Calculated properties

Ti2ZnSb3 (space group P-4m2) by r2SCAN meta-GGA -> density of states N(E) averaged over approximately EF ± 0.2 eV 0.612 states/eV per atom, Drude ħω_p (rms average over x, y and z) 3.468 eV, bare in-plane plasma frequency ωp,ab 3.976 eV, free-carrier plasma energy in the c direction 2.113 eV, mean ρ0 × λ over crystal directions 17.49 10⁻¹⁶ Ω m², in-plane ρ0 × λ (⊥ c) 13.71 10⁻¹⁶ Ω m²
tetragonal scandium zinc germanide (ScZn2Ge) (space group P4/mmm, No. 123) by r2SCAN meta-GGA -> density of states N(E) averaged over approximately EF ± 0.2 eV 0.263 states/eV per atom, average Fermi velocity 9.093 10⁵ m/s, Drude ħω_p (rms average over x, y and z) 6.047 eV, bare in-plane plasma frequency ωp,ab 6.276 eV, free-carrier plasma energy in the c direction 5.561 eV, mean ρ0 × λ over crystal directions 13.00 10⁻¹⁶ Ω m²
monoclinic hafnium zirconium tungsten nitride (HfZr2WN4) (space group P2/m, No. 10) by GGA-PBEsol -> density of states N(E) averaged over approximately EF ± 0.2 eV 0.333 states/eV per atom
hexagonal barium silicide (BaSi2) (space group P63mc, No. 186) by r2SCAN meta-GGA -> density of states N(E) averaged over approximately EF ± 0.2 eV 0.155 states/eV per atom, bare in-plane plasma frequency ωp,ab 1.755 eV, free-carrier plasma energy in the c direction 1.715 eV, mean ρ0 × λ over crystal directions 76.67 10⁻¹⁶ Ω m², in-plane ρ0 × λ (⊥ c) 75.17 10⁻¹⁶ Ω m², ρλ along the c-axis 79.86 10⁻¹⁶ Ω m²
MnNi5 (space group Cmmm) by optB86b-vdW -> density of states N(E) averaged over approximately EF ± 0.2 eV 1.175 states/eV per atom, electron spin polarization in an energy window around EF -28.96 %, max. atomic spin moment ms 3.163 μ_B
tetragonal intermetallic TiCoPtGa (space group I-4m2, No. 119), at 4 gigapascals by HSE06 hybrid DFT -> density of states N(E) averaged over approximately EF ± 0.2 eV 0.086 states/eV per atom
monoclinic chromium arsenide (CrAs2) (space group C2/m, No. 12), uniaxial strain ε = +4.5% along [001] by r2SCAN+SOC -> density of states N(E) averaged over approximately EF ± 0.2 eV 0.272 states/eV per atom, E_strained − E_unstrained 20.35 meV/atom, axial stress under uniaxial loading (tensile positive) 9.390 GPa
HfZrCSe (space group P63mc), on the lattice of HfZrCS by rev-vdW-DF2 -> density of states N(E) averaged over approximately EF ± 0.2 eV 0.173 states/eV per atom